{"compound": "anatase TiO2", "space_group": "I41/amd", "system": "Co on Ti's site, charge +1, spin 1, about Cs symmetry, nucleus: Ti with 6 O at 1.94 to 2.00 Å, 3.01 Å from the atom with the most spin", "method": "HSE", "remark": "hardly checked against measurements for such a metal; a lower, rearranged state exists", "principal ⁴⁷Ti hyperfine value (smallest in size) [MHz]": -1.19, "principal ⁴⁷Ti hyperfine value (middle in size) [MHz]": -1.30, "principal ⁴⁷Ti hyperfine value (largest in size) [MHz]": -1.80, "core-polarization part of the isotropic ⁴⁷Ti hyperfine coupling [MHz]": 0.01}
{"compound": "wurtzite aluminum nitride", "space_group": "P6₃mc, hexagonal", "system": "Hf_Al–Ti_Al complex, charge -1, spin 3/2, about C1 symmetry, nucleus: Ti with 4 N at 2.07 to 2.18 Å, part of the defect and with the most spin", "method": "HSE", "remark": "transition-metal guests' couplings missed their lab check; the ground state is unsure; much of the isotropic part may be the PAW potential's error; the orbital term is left out, and may be large", "principal ⁴⁷Ti hyperfine value (smallest in size) [MHz]": -3.09, "principal ⁴⁷Ti hyperfine value (middle in size) [MHz]": 8.02, "principal ⁴⁷Ti hyperfine value (largest in size) [MHz]": 8.39, "core-polarization part of the isotropic ⁴⁷Ti hyperfine coupling [MHz]": 27.8}